Simulation summary

## interstitial H near the interface of ZrO2/SiO2 on Si(001), 2.4 Å into the amorphous ZrO2 from interface 2, the first interface of SiO2 with ZrO2, bonded to 1 O at charge +1, bonded to 2 Zr at charge -1
r2SCAN meta-GGA results
remark: one site in one model; not converged with the cell's size; the same calculation in HSE06 missed its lab check
transition level above valence band of Si (+1/-1): 0.37 eV